Calculated properties

With LDA, we obtain for Ag4SnBi in F-43m a bulk modulus of 96 GPa. Calculations on ordered W0.75Mo0.25SeTe in Cm (+2% uniaxial strain along [100]) with rev-vdW-DF2 yield an atomic volume of 23.7 Å3/atom. With LDA+SOC, we obtain for Pt5InGe in P4/mmm a computed bandgap of 0.00 eV. Calculations on NiCo5Al4 in P4/mmm (at 5 GPa) with r2SCAN yield an average DOS within approximately ±0.2 eV of the Fermi level of 0.462 states/eV per atom, a spin polarization around the Fermi energy of -43.84 % and a largest on-site spin moment of 1.250 μ_B. Calculations on barium zincate (BaZnO2) in P3121 (-2.4% biaxial strain in the (10-10) plane, other dimensions held) with HSE06 yield a mean NN distance of 2.079 Å, a minimum first-shell coordination distance d_min of Zn of 1.906 Å and a longest Zn bond length in the first coordination shell of 2.010 Å. Calculations on Ta2PtSiGe in I4/m with PBEsol yield a heat of formation of -0.41 eV/atom. Calculations on Nb3SeS in Cmcm with LDA (remark: doubtful) yield an average DOS within approximately ±0.2 eV of the Fermi level of 0.493 states/eV per atom. With HSE06, we obtain for Ag3AuZn in C2/c an atomic volume of 17.1 Å3/atom. With GFN1-xTB (tight binding), we obtain for a sheet of WMoS3Se (-1% uniaxial strain in its plane, at right angles to a shortest lattice vector) an elastic strain energy of 0.903 meV/atom and a 2D uniaxial stress σ (positive in tension) of -0.962 N/m. With SCAN+rVV10, we obtain for PtAuPb2 in P-3m1 an average DOS within approximately ±0.2 eV of the Fermi level of 0.400 states/eV per atom and a mean Fermi speed of 9.163 10⁵ m/s. Calculations on magnesium cyanamide (MgCN2) in R-3m (-3% uniaxial strain along [0001], other dimensions held) with HSE06 yield an effective mass of electrons of 0.88 m0. Calculations on ordered Mg0.5Zn0.5Ge0.5Si0.5As2 in I-4 (-1.2% uniaxial strain along [110]) with PBEsol yield an elastic strain energy of 0.906 meV/atom and a uniaxial stress σ (positive in tension) of -1.030 GPa.